With vdW-DF3-opt2, we obtain for NdBiOS2 in P4/nmm a density ρ of 6.47 g/cm^3 and an energy relative to the most stable decomposition products of 24 meV atom⁻¹.
Calculations on the (0 0 1) surface of barium magnesium fluoride Ba2Mg3F10 in C2/m, monoclinic with r2SCAN yield a surface formation energy of 0.75 J m-2.
With r2SCAN, we obtain for NiSnS in P213 a mean atomic volume of 17.0 Å³/atom.
Calculations on the (312) surface of La20Ag3CuS32 in I-4 with r2SCAN yield a surface formation energy of 0.61 J m-2.
Calculations on PtGeS in Pca21, orthorhombic with DD-r²SCANH with spin-orbit coupling yield a computed bandgap energy of 1.35 eV.
Calculations on LiCe3Se4 in Pm-3m with r²SCAN+rVV10 (remark: the magnetic order is undecided) yield a maximum local magnetic moment of 1.07 Bohr magnetons, a spontaneous magnetization of 0.19 T, a magnitude of the spin polarisation of the Fermi-level density of states of 32 % and an energy advantage of parallel spin alignment over the best alternative arrangement of 34 meV per magnetic atom.
With r²SCAN+rVV10, we obtain for the (1 1 -1) surface of barium magnesium sulfide BaMg2S3 in C2/m, monoclinic a surface formation energy of 0.62 J m-2.
Calculations on the (101) surface of Ti3CSb in Imma with r2SCAN yield a r2SCAN-calculated energy of nondissociative adsorption of H2 of -0.45 eV.
In the lab, V2N (hexagonal, P-31m) shows a density of 5.99 g/cm³ (theoretical density). Calculations on divanadium nitride (V2N) in P42/mnm, tetragonal with r2SCAN yield a density ρ of 6.07 g/cm^3, an atomization energy per atom of 5.71 eV atom⁻¹ and a density of states at the Fermi energy of 0.859 per eV per atom.
With r²SCAN+rVV10, we obtain for CaTb2Se4 in P2/m a bulk elastic modulus of 47 GPa.
With r²SCAN+rVV10, against HSE06's band edges, we obtain for B on the Si site in Ag2SiSe3 in Cmc21, orthorhombic an acceptor energy level E_A measured from the top of the valence band of 0.12 eV and a trap depth of the deepest defect level, relative to the nearest band edge of 0.12 eV.
Calculations on the (0 0 1) surface of tantalum phosphide (TaP) in I41md, tetragonal (sites: 2) with RPA, on RPBE's structures yield a CO adsorption energy (RPA) of -2.46 eV.
Calculations on the (1-11) surface of In24Al7BN32 in P1 with r2SCAN yield a surface formation energy of 1.43 J m-2.
Calculations on CrIn24As7Te24 in Cm, monoclinic with r²SCAN+rVV10 yield a mean atomic volume of 33.1 Å³/atom.
Calculations on the (10-11) surface of copper indium tin sulfide CuInSn3S8 in R3m, rhombohedral with r²SCAN+rVV10 (remark: may be polar) yield a surface formation energy of 0.59 J m-2.
With the study of a defect (r²SCAN, against HSE06's band edges), we obtain for interstitial Ne in Al2AsP in P-4m2 an E_form (mid-gap Fermi level, growth conditions favoring the defect) of 1.88 eV and an energy to form the interstitial from its elemental reservoir at a mid-gap Fermi level of 1.88 eV.